Simulation summary

3C-SiC (F-43m)
functional: DFT (PBEsol)
mixing enthalpy (reference states: C and Si, both in space group Fd-3m): -254.9 meV per atom